DFT results

formula; space group; case; functional; E_f [eV/atom]
La4BiSbO4; P4/mmm; 1 + 1 superlattice; PBEsol; -2.76